When a defect pair of C incorporated on the O sublattice and a vacant O site in monoclinic HfO2 (space group #14) (charge -1, spin 1/2, on the O site with 4 Hf at a mean 2.20 Å and the O site with 3 Hf at a mean 2.08 Å, about C1 symmetry, nucleus: Hf with 5 O at 2.06 to 2.30 Å and 1 C at 2.09 Å, 3.43 Å from the atom with the most spin) is calculated with HSE06 hybrid DFT (remark: hardly checked against measurements for such a metal; the orbital term is left out, and may be large; the isotropic part lacks core polarization), the principal component of A(¹⁷⁷Hf) with the smallest absolute value is 7.94 MHz, the ¹⁷⁷Hf A-tensor eigenvalue of intermediate magnitude is 12.2 MHz and the largest-magnitude principal value of the ¹⁷⁷Hf hyperfine tensor is 27.0 MHz.